H adatom on Rh(211) already carrying 9.4 NH species/nm² (cell cross-section 1.07 nm^2) was studied in rev-vdW-DF2, where its shortest H–Rh bond length between adsorbate and surface equals 1.74 Å.